According to DFT-LDA, manganese boride (MnB2) (P6/mmm) (under an applied pressure of 10 GPa) has a density of states within about 0.4 eV of the Fermi level of 0.325 states/eV per atom and a largest spin moment on one atom of 1.858 μB. Measurements on MnB2 (P6/mmm) at ambient pressure find an ordered moment of 2.6 μB (for Mn, 77 K).